Computed values

Q: What does r2SCAN+rVV10 give for wurtzite AlN with Mg on 16.7% of the cation sites and Si on 16.7% of the cation sites ((0001) film at -2% biaxial strain, one quasi-random Al32Mg8Si8N48 cell) (remark: the same calculation in HSE06 missed its lab check)?
A: The theoretical band gap (counting any defect levels) is 3.6 eV.

Task: estimate the PBEsol result for P42/nmc tetragonal HfO₂ containing 25% zirconium on the metal sites (stress-free, one quasi-random Hf24Zr8O64 cell).
Answer: theoretical band gap (counting any defect levels) 4.4 eV

Q: What does PBEsol give for layered hexagonal (held flat) GaN with Si on 12.5% of the cation sites and compensating vacancies on 4.17% of the cation sites (stress-free, one quasi-random Ga40Si6N48 cell) (remark: the same calculation in HSE06 missed its lab check)?
A: The theoretical band gap (counting any defect levels) is 1.5 eV.

Task: estimate the rev-vdW-DF2 with spin-orbit coupling result for a 5-layer stack of WS2 in AbA BcB CbC BcB CbC stacking (sites lettered from the bottom, anions in capitals) (remark: not checked against measurements).
Answer: theoretical band gap 1.0 eV

Task: estimate the HSE06 on r2SCAN+rVV10 geometries result for the 180° domain wall on (21-30) in wurtzite GaN (an IDB* with a kink every 2½ cells, whose step moves those kinks, at -2% biaxial strain across the polar axis) (remark: not checked against measurements; small changes of the gap are unreliable).
Answer: theoretical band gap (of a single domain, on the supercell's k-mesh) 3.3 eV, theoretical band gap (with the walls, on the supercell's k-mesh) 3.4 eV, valence band edge relative to a single domain's -0.02 eV and conduction band edge relative to a single domain's 0.05 eV

Q: What does r2SCAN give for antipolar orthorhombic (Pbca) Hf₀.₅Zr₀.₅O₂ doped with 6.25 cat.% Ce (clamped to the polar phase's (001) plane at -2% biaxial strain, in its own lowest orientation, one quasi-random Hf15Zr15Ce2O64 cell) (remark: not checked against measurements)?
A: The theoretical band gap (counting any defect levels) is 2.5 eV.

Task: estimate the PBEsol result for P42/nmc tetragonal HfO₂ containing 6.25% titanium on the metal sites (clamped to the polar phase's (111) plane at 0% biaxial strain, in its own lowest orientation, one quasi-random Hf30Ti2O64 cell) (remark: not checked against measurements; the tetragonal cell is distorted, and is tetragonal only on average).
Answer: theoretical band gap (counting any defect levels) 3.5 eV

Task: estimate the HSE06 on r2SCAN+rVV10 geometries result for antipolar orthorhombic (Pbca) HfO₂ doped with 3.12 cat.% Mg, charge-compensated by oxygen vacancies on 1.56% of the O sites (clamped to the polar phase's (111) plane at -3% biaxial strain, in its own lowest orientation, one quasi-random Hf31MgO63 cell) (remark: not checked against measurements).
Answer: theoretical band gap (counting any defect levels) 5.5 eV

Task: estimate the r2SCAN result for aluminum-doped ZrO₂ in the polar Pca2_1 phase, Al on 6.25% of cation sites with compensating V_O on 1.56% of O sites ((001) film at -1% biaxial strain, one quasi-random Zr30Al2O63 cell) (remark: not checked against measurements).
Answer: theoretical band gap (counting any defect levels) 4.1 eV

Q: What does HSE06 on r2SCAN+rVV10 geometries give for Ca-substituted perovskite SrTiO₃ (4 Ca on Sr sites per 8 formula units) (one quasi-random cell, (110) film at 0% biaxial strain, space group Pm) (remark: not checked against measurements; for one orientation of the dopants)?
A: The theoretical band gap is 3.6 eV.

Q: What does LDA give for monoclinic (P21/c) ZrO2 with La on 12.5% of the cation sites and compensating vacancies on 3.12% of the O sites, with the dopants filling adjacent cation planes in turn, normal to the polar phase's b axis (stress-free, Zr28La4O62 cell) (remark: not checked against measurements)?
A: The theoretical band gap (counting any defect levels) is 3.3 eV.

Task: estimate the LDA result for magnesium-doped Hf₀.₅Zr₀.₅O₂ in the polar Pca2_1 phase, Mg on 3.12% of cation sites with compensating V_O on 1.56% of O sites (clamped to the polar phase's (001) plane at -3% biaxial strain, in its own lowest orientation, one quasi-random Zr16Hf15MgO63 cell) (remark: not checked against measurements).
Answer: theoretical band gap (counting any defect levels) 3.7 eV

Q: What does r2SCAN+rVV10 give for the 180° domain wall on (31-40) in wurtzite AlN (an IDB* with a kink every 3½ cells, whose step moves those kinks, at -4% biaxial strain across the polar axis) (remark: not checked against measurements; small changes of the gap are unreliable)?
A: The theoretical band gap (of a single domain, on the supercell's k-mesh) is 5.3 eV, the theoretical band gap (with the walls, on the supercell's k-mesh) is 5.4 eV, the valence band edge relative to a single domain's is -0.05 eV and the conduction band edge relative to a single domain's is -0.02 eV.

Q: What does HSE06 on r2SCAN+rVV10 geometries give for polar orthorhombic (Pca21) ZrO₂ with Ge on 6.25% of the cation sites ((001) film at +2% biaxial strain, one quasi-random Zr30Ge2O64 cell, uniform polarization reversal with oxygen crossing the cation planes, through Pbcm)?
A: The theoretical band gap (at the transition state) is 4.6 eV.

Q: What does optB86b-vdW give for an antiparallel bilayer of WSe2 in AbA CbC stacking (sites lettered from the bottom, anions in capitals) (remark: not checked against measurements)?
A: The theoretical band gap is 1.4 eV.

Q: What does rev-vdW-DF2 give for single-layer SnSe₂ stacked on polar single-layer CuInP₂Se₆ (√3×√3 on 1×1 cells, rotated by 30°, the polar layer strained to fit, the polar layer's dipole away from SnSe2, which lies on its side without the Cu) (remark: not checked against measurements)?
A: The theoretical band gap is 0.6 eV.

Q: What does PBEsol give for perovskite BaTiO₃:Y,Ta (1 Y_Ti + 1 Ta_Ti per 8 f.u.) (lowest arrangement found, stress-free, space group Cm) (remark: not checked against measurements)?
A: The theoretical band gap is 2.1 eV.

Q: What does LDA give for the monoclinic P21/c phase of ZrO₂ with 6.25 cat.% Sn and an uncompensated O-vacancy site fraction of 1.56% (stress-free, one quasi-random Zr30Sn2O63 cell) (remark: not checked against measurements)?
A: The theoretical band gap (counting any defect levels) is 2.3 eV.

Q: What does HSE06 on r2SCAN+rVV10 geometries give for gallium-doped Hf₀.₅Zr₀.₅O₂ in the polar Pca2_1 phase, Ga on 6.25% of cation sites with compensating V_O on 1.56% of O sites ((111) film at 0% biaxial strain, one quasi-random Hf15Zr15Ga2O63 cell, uniform polarization reversal with the polar and spacer layers swapping roles)?
A: The theoretical band gap (at the transition state) is 5.3 eV.

Task: estimate the HSE06 on r2SCAN+rVV10 geometries result for layered hexagonal GaN alloyed with Lu (8.33% of the cation sublattice), flat layers imposed (clamped to the wurtzite phase's (0001) plane at 0% biaxial strain, one quasi-random Ga44Lu4N48 cell) (remark: this method missed its lab check).
Answer: theoretical band gap (counting any defect levels) 3.1 eV

Task: estimate the HSE06 on r2SCAN+rVV10 geometries result for La-substituted m-phase ZrO₂ (P21/c) with a La cation fraction of 12.5% and a compensating O-vacancy fraction of 3.12% (stress-free, one quasi-random Zr28La4O62 cell) (remark: not checked against measurements).
Answer: theoretical band gap (counting any defect levels) 5.1 eV

Q: What does HSE06 on r2SCAN+rVV10 geometries give for layered hexagonal GaN alloyed with Y (16.7% of the cation sublattice), flat layers imposed (clamped to the wurtzite phase's (0001) plane at -1% biaxial strain, one quasi-random Ga40Y8N48 cell) (remark: this method missed its lab check)?
A: The theoretical band gap (counting any defect levels) is 3.0 eV.

Task: estimate the optB88-vdW//rev-vdW-DF2 result for hexagonal NbI₃ (space group #193) (remark: has imaginary modes; open d shells are described poorly without a U; on a k-mesh that can miss the band edges).
Answer: theoretical band gap 0.0 eV

Task: estimate the PBEsol result for ZrO₂ with the monoclinic P21/c crystal structure (clamped to the polar phase's (101) plane at -3% biaxial strain, in its own lowest orientation) (remark: not checked against measurements; the monoclinic phase is strongly distorted).
Answer: theoretical band gap 4.1 eV